* mohite (dicopper tin trisulfide), substitutional Ni impurity at the Cu site (NiCu) (site 2 of 2), 1 in 12: PBEsol (remark: doubtful) net spin moment of the cell 0.297 μB, largest spin moment on one atom 0.146 μB
* 6H-zinc sulfide, substitutional Sc impurity at the Zn site (ScZn) (site 2 of 3), 1 in 18: r2SCAN (remark: doubtful: the moment doesn't fit the electron count, so bands are partly filled on this k-mesh) net spin moment of the cell 0.875 μB, largest spin moment on one atom 0.554 μB